PBEsol run on BaSiP2O8 (C2/m), -1% uniaxial strain along [010] (remark: without LO-TO splitting) finished: highest zone-center phonon frequency = 1191 cm-1
HSE06 run on AgTaCl6 (silver tantalum chloride) (R-3, no. 148), (0001)-plane biaxial strain: -0.75% (remark: without LO-TO splitting) finished: highest zone-center phonon frequency = 381 cm-1
r²SCAN+D3(BJ) run on Ca3MgO4 (calcium magnesium oxide) (Cmmm, no. 65) (remark: without LO-TO splitting) finished: highest zone-center phonon frequency = 545 cm-1
PET-OMat-S (machine-learned potential) run on intermetallic MoRu2Ni2 (I4mm, no. 107), under +1.5% shear between [001] and [110] (remark: without LO-TO splitting) finished: highest zone-center phonon frequency = 241 cm-1